Crystal & Case & Functional & Remark & Log10 of the reaction probability per collision from the gas (300 °C, if the layer doesn't block it) \\
\hline
surface reaction Si2H6(ads) → 2 SiH3(ads) on Ru(0001) with 1.9 preadsorbed acetylacetonate ligands per nm² & 1.59 nm² cell, acac: acetylacetonate & harmonic transition-state theory on rev-vdW-DF2 & this method missed its lab check on clean surfaces' barriers; the barrier may be too high, as the path starts above the reactants' lowest state; an earlier saddle may be higher & 0.0 \\